Computed values

Formula & Symmetry & Method & Remark & Enthalpy of mixing ΔH$_{mix}$ from the P$\bar{4}$m2 end members Ga$_{2}$PSb and In$_{2}$PSb [meV per atom] \\
\hline
GaIn$_{3}$P$_{2}$Sb$_{2}$ & No. 42 & vdW-DF2 & doubtful: it includes the strain energy of another functional's geometry & 7.600 \\